Calculated properties

When In_{C} in beta-CSi (defect charge +2, spin magnetic moment 3 μ_B) is calculated with PBEsol (partly with r2SCAN force constants) + T-matrix (remark: not checked against measurements; the defect's scattering is probably a little low; a weak resonance can come from the cell's size; leaves out scattering by the defect's spin or reorientation; from a small supercell, whose images affect the defect strongly), the resonance frequency for phonon scattering is 2.6 THz.
When As on N's site in wurtzite GaN (P63mc) (neutral) is calculated with r2SCAN + T-matrix (remark: not checked against measurements), the resonance frequency for phonon scattering is 3.4 THz.
When Si on B's site in BN (F-43m) (charge +1) is calculated with HSE06 (partly with r2SCAN force constants) + T-matrix (remark: not checked against measurements; the defect's scattering is probably a little low; a weak resonance can come from the cell's size), the resonance frequency for phonon scattering is 12 THz.
When Sc_{C} in C (Fd-3m, #227) (net charge -1 e) is calculated with PBEsol (partly with r2SCAN force constants) + T-matrix (remark: not checked against measurements; from a small supercell, whose images affect the defect strongly), the resonance frequency for phonon scattering is 4.5 THz.
We ran r2SCAN + T-matrix on Ti_{B} in cubic AsB (charge-neutral, 1 unpaired spin, Ti relaxed off-center to an interstitial-like position next to a vacancy) (remark: not checked against measurements; leaves out scattering by the defect's spin or reorientation; rough, as its electronic state depends on the k-points) and found that its resonance frequency for phonon scattering is 2.6 THz.
When Ru on Al's site in wurtzite AlN (P63mc) (charge +1) is calculated with HSE06 (partly with r2SCAN force constants) + T-matrix (remark: not checked against measurements; the defect's scattering is probably a little low; a weak resonance can come from the cell's size; from a small supercell, whose images affect the defect strongly), the resonance frequency for phonon scattering is 2.8 THz.
We ran PBEsol (partly with r2SCAN force constants) + T-matrix on F_{P} in cubic AlP (neutral, F relaxed off-center, resembling a vacancy-interstitial pair) (remark: not checked against measurements) and found that its resonance frequency for phonon scattering is 5.9 THz.
We ran r2SCAN + T-matrix on P_{Sb} in zinc blende AlSb (neutral charge state) (remark: not checked against measurements) and found that its resonance frequency for phonon scattering is 3.2 THz.
When interstitial Zn in diamond-cubic Ge (Fd-3m) (neutral) is calculated with PBEsol (partly with r2SCAN force constants) + T-matrix (remark: not checked against measurements; from a small supercell, whose images affect the defect strongly; the host's gap nearly or wholly closes in this functional; sensitive to a small gap between the defect's levels), the resonance frequency for phonon scattering is 3.6 THz.
When As_{O} in sapphire (Al2O3) (+5 charge state, As relaxes to an interstitial-like position next to the vacated site) is calculated with r2SCAN + T-matrix (remark: not checked against measurements; the defect's scattering is probably a little low; a weak resonance can come from the cell's size), the resonance frequency for phonon scattering is 1.8 THz.
We ran HSE06 (partly with r2SCAN force constants) + T-matrix on F_{Si} in Si-I (charge-neutral, 1 unpaired spin, F relaxed off-center to an interstitial-like position next to a vacancy) (remark: not checked against measurements; leaves out scattering by the defect's spin or reorientation; rough, as its spin state depends on the k-points; rough, as an atom is too loosely held to be harmonic) and found that its resonance frequency for phonon scattering is 2.1 THz.
When interstitial B in β-Si3N4 (P63/m) (charge +1) is calculated with r2SCAN + T-matrix (remark: not checked against measurements; the defect's scattering is probably a little low; a weak resonance can come from the cell's size; this method makes the pure crystal's conductivity far too high), the resonance frequency for phonon scattering is 5.2 THz.
We ran PBEsol (partly with r2SCAN force constants) + T-matrix on Sb_{As} in cubic AlAs (neutral charge state) (remark: not checked against measurements) and found that its resonance frequency for phonon scattering is 2.1 THz.
We ran r2SCAN + T-matrix on O on P's site in zinc-blende GaP (F-43m) (charge +1) (remark: not checked against measurements; the defect's scattering is probably a little low; a weak resonance can come from the cell's size) and found that its resonance frequency for phonon scattering is 1.8 THz.
We ran PBEsol (partly with r2SCAN force constants) + T-matrix on Nb_{Ge} in zinc blende Ge0.5Si0.5 (F-43m, #216) (modeled as ordered, net defect charge -1 e, N↑ − N↓ = 2) (remark: not checked against measurements; leaves out scattering by the defect's spin or reorientation; from a small supercell, whose images affect the defect strongly; the real, disordered material conducts heat much less well) and found that its resonance frequency for phonon scattering is 2.1 THz.
When Cl_{O} in rutile GeO2 (P4_2/mnm, #136) (net charge +1 e) is calculated with HSE06 (partly with r2SCAN force constants) + T-matrix (remark: not checked against measurements; the defect's scattering is probably a little low; a weak resonance can come from the cell's size; rough, as an atom is too loosely held to be harmonic), the resonance frequency for phonon scattering is 2.0 THz.